| crystal | case | theory | remark | result |
|---|---|---|---|---|
| clean Ta(110) surface | band of the C-H stretch of CH bonded to two C and two Ta (4 modes per cell) at the reacting site after the step RuCp2 → Ru(C5H5)* + C5H5*, 1.2 nm² supercell | PBEsol | such values missed their lab check in r2SCAN+rVV10; the product may have lower forms | mean harmonic wavenumber weighted by IR intensity 2985 cm⁻¹ |
| amorphous SiO2 with 4.1 OH per nm² | band of the rock of CH3 bonded to N (mixed with the rock of CH3 bonded to C; rock of CH2 bonded to C and N; the higher in wavenumber of 2 such; one mode per cell) at the reacting site after the step (O)2Hf(NEtMe)2* + H2O → (O)2Hf(NEtMe)(OH)* + HNEtMe (earlier: Hf(NEtMe)4 binds at O-H and loses NEtMe as HNEtMe, then the grafted group loses NEtMe as HNEtMe to another O-H), 1.5 nm² cell | rev-vdW-DF2 | such values missed their lab check in r2SCAN+rVV10; one small patch, and a learned potential made the glass; the product may have lower forms | harmonic frequency 1199 cm⁻¹ |